Crystal & Symmetry & System & Method & Remark & Result & experimental value \\
\hline
wurtzite BeSe & - & +3% biaxial strain in the (11-20) plane & PET-OMat-S (machine-learned potential) & - & volume 18.2 Å³/atom & - \\
ordered K$_{0.5}$Na$_{0.5}$O$_{3}$At & #146 & - & DFT-r2SCAN & - & static dielectric constant 14.8 & - \\
AlCo$_{2}$FeC & #123 & -1% biaxial strain in the (100) plane & DFT-PBEsol & without LO-TO splitting & highest zone-center phonon frequency 739 cm-1 & - \\
NiV$_{2}$ & #69 & - & DFT-HSE06 & - & volume 12.0 Å³/atom & - \\
CdSe & Fm-3m & - & DFT-HSE06 & doubtful & calculated band gap 0.41 eV & CdSe (phase not stated): band gap 1.7 eV (n-type electrode) \\
In4Bi3Sb & P-43m & - & DFT-r2SCAN & - & density 6.652 g/cm³; mean distance to the nearest neighbour 2.884 Å; lattice constant a 6.706 Å; mean distance from Sb to its 4 nearest neighbours 2.864 Å; mean distance from Bi to its 4 nearest neighbours 2.917 Å & - \\
Mn$_{2}$Ta & #139 & - & HSE12+SOC & - & lowest optical phonon at the zone centre (negative if imaginary) 187.3 cm⁻¹ & - \\
B2 PdMn & - & -1% biaxial strain in the (110) plane & DFT (LDA) & not the ground state & density of states within about 0.2 eV of the Fermi level 0.698 states/eV per atom; spin polarisation near the Fermi level -58.89 %; largest spin moment on one atom 3.664 μB; energy relative to the unstrained cell 2.530 meV/atom; mean in-plane stress, positive in tension -2.994 GPa & unstrained PdMn (CuAuI type, P4/mmm): ordered moment 4.4 μB (for Mn, 298 K, neutron diffraction) \\
Ga$_{2}$BP$_{3}$ & #36 & +1.5% uniaxial strain along [010] & DFT-PBEsol & doubtful & mean electronic relative permittivity 11.03; long-wavelength refractive index (mean over directions) 3.321 & - \\
CoMo$_{2}$ & #140 & - & DFT-HSE06 & - & formation energy 0.35 eV/atom & - \\
Sc2InAlN4 & P2/m & - & PET-OMAD-S (machine-learned potential) & without LO-TO splitting & highest zone-center phonon frequency 671 cm-1 & - \\
Al$_{5}$GaP$_{3}$As$_{3}$ & #25 & on the lattice of GaAl5P3Sb3 & DFT-HSE06 & - & calculated smallest direct gap 1.966 eV & - \\
Cu$_{3}$Ba & #166 & - & HSEsol & doubtful & mean Fermi velocity 5.808 10⁵ m/s & - \\
RhZr$_{2}$Mg & #99 & at 3 GPa & DFT-HSE06 & - & lowest optical phonon at the zone centre (negative if imaginary) 133.0 cm⁻¹ & - \\
BiCdBaK$_{2}$Sb & #24 & - & DFT-HSE06 & - & mean electron effective mass 0.10 m_e & - \\
ordered IrPTe$_{0.75}$S$_{0.25}$ & #146 & -3% biaxial strain in the (0001) plane & DFT-r2SCAN & - & volume 17.2 Å³/atom & - \\
Al$_{2}$GaIn$_{3}$Sb$_{6}$ & #115 & - & DFT-r2SCAN & - & volume 32.1 Å³/atom & - \\
Ti2Ru3Al & P4/mmm & - & DFT-PBEsol & - & volume 13.8 Å³/atom & - \\
Ag3CuS2 & R-3m & - & DFT (LDA) & - & calculated smallest direct gap 1.403 eV & Ag3CuS2 (jalpaite, I41/amd): optical gap 1.05 eV (optical reflectance) \\
ordered Ba$_{0.5}$Sr$_{0.5}$AlGaO$_{4}$ & #147 & +0.5% biaxial strain in the (0001) plane & DFT-r2SCAN & - & calculated smallest direct gap 4.302 eV & - \\
Ge$_{2}$Sn & #141 & - & DFT-PBEsol & - & volume 26.6 Å³/atom & - \\
CsIrTe2 & R-3m & - & SevenNet-l3i5 (machine-learned potential) & - & formation energy -0.50 eV/atom & - \\
Cd8S6SeTe & R3m & +2% uniaxial strain along [0001], other dimensions held & DFT-PBEsol & - & lowest optical phonon at the zone centre (negative if imaginary) 17.75 cm⁻¹ & - \\
Ti$_{2}$O$_{3}$ & #12 & - & PBEsol+DMFT & - & largest lasting moment of a d shell in the paramagnet 0.149 μB; largest instantaneous moment of a d shell 1.345 μB; mass enhancement of the quasiparticles 1.322 & - \\
CuAg$_{5}$ & #47 & - & DFT-HSE06 & - & density of states within about 0.2 eV of the Fermi level 0.223 states/eV per atom & - \\
Ni$_{2}$LaSi$_{2}$ & #139 & - & HSE12s & - & calculated band gap 0.00 eV & - \\
TaVTiS$_{6}$ & #156 & - & r2SCAN+D3(BJ) & - & lowest optical phonon at the zone centre (negative if imaginary) 28.16 cm⁻¹ & - \\
CoCuAl2 & P4/mmm & on the lattice of TiCuAl2 & DFT (LDA) & - & density of states within about 0.2 eV of the Fermi level 0.702 states/eV per atom; mean Fermi velocity 4.054 10⁵ m/s; largest spin moment on one atom 0.000 μB & - \\
MgO & #225 & - & PET-OMat-S (machine-learned potential) & - & mean lattice thermal conductivity at 300 K 43.06 W/(m K); mean lattice thermal conductivity at 300 K with a single isotope of each element 47.87 W/(m K) & thermal conductivity 37.7 W/(m K) (298 K) \\
Sr2MnZnO2Se2 & Cm & - & DFT-r2SCAN & - & volume 21.0 Å³/atom & - \\
InP$_{2}$O$_{4}$Br & #123 & - & MACE-MPA-0 (machine-learned potential) & - & lowest optical phonon at the zone centre (negative if imaginary) -465.5 cm⁻¹ & - \\
AlCuPtTi & #216 & - & r2SCAN+rVV10 & - & density of states within about 0.2 eV of the Fermi level 0.360 states/eV per atom; mean Fermi velocity 2.738 10⁵ m/s; Drude plasma energy (mean over directions) 1.865 eV; resistivity times mean free path, ρλ (mean over directions) 34.20 10⁻¹⁶ Ω m² & - \\